Q: What does GAM give for the (10-10) surface of BaTaSe3 in P63/mmc (6.1 Å film) (remark: doubtful: it includes the strain energy of another functional's geometry)?
A: The surface energy is 0.18 J/m².

Task: estimate the TPSS result for a neutral germanium vacancy (V_Ge) (site 5 of 8) in SnGe8Si3 in Pm (supercell size: 24 atoms, reference: pure elements) (remark: doubtful: it includes the strain energy of another functional's geometry).
Answer: formation energy 1.06 eV

Q: What does MACE-MPA-0 (machine-learned potential) give for CaZnIn in P-62m?
A: The lowest optical phonon at the zone centre (negative if imaginary) is 53.15 cm⁻¹.

Q: What does r2SCAN give for a rhenium atom occupying a manganese lattice site (Re_Mn) in MnAu5Al in P4/mmm (1 out of 4) (remark: doubtful)?
A: The net spin moment of the cell is 2.297 μB.

Task: estimate the PET-OMAD-S (machine-learned potential) result for a neutral titanium-on-palladium antisite defect (Ti_Pd) in Ti3Ir2Pd in P4/mmm (supercell size: 24 atoms, reference: pure elements).
Answer: formation energy 1.45 eV

Q: What does r2SCAN give for a (11-20)-oriented Ni3Ga2Al surface in P-3m1 (8.1 Å thick layer)?
A: The mean distance to the nearest neighbour is 2.428 Å, the distance between the film's outermost nuclei is 6.361 Å and the shortest distance between two atoms is 2.382 Å.

Q: What does LDA+U give for a (100)-oriented In2MnTeO8 surface in Cmmm (9.9 Å thick layer) (remark: doubtful: it includes the strain energy of another functional's geometry)?
A: The surface energy is 1.85 J/m².

Task: estimate the HSE06 result for ZrWMoN2 in Cc.
Answer: computed band gap 0.00 eV

Task: estimate the LDA result for a neutral Na-on-Cu antisite in NaCuS in P63/mmc (24-atom cell, from the pure elements) (remark: doubtful: it includes the strain energy of another functional's geometry).
Answer: formation energy -0.59 eV

Task: estimate the rev-vdW-DF2 result for a neutral tin-on-magnesium antisite defect (Sn_Mg) (14-fold site) in BaMg6Sn2 in P4/mmm (36 atoms/cell).
Answer: density of states within about 0.4 eV of the Fermi level 0.352 states/eV per atom

Task: estimate the PBEsol result for a neutral molybdenum vacancy (V_Mo) (14-fold site) in Ta5Mo4Fe in P4/mmm (40 atoms/cell).
Answer: density of states within about 0.4 eV of the Fermi level 0.744 states/eV per atom, spin polarisation near the Fermi level 4.62 %, net spin moment of the cell 2.475 μB and largest spin moment on one atom 1.065 μB

Q: What does PET-OMAD-S (machine-learned potential) give for TiTaRuAl5 in P4/mmm?
A: The volume is 15.1 Å³ per atom.